Zr3TiCo4Sb4 in P-43m / LAK (remark: doubtful: it includes the strain energy of another functional's geometry) / formation energy -0.55 eV per atom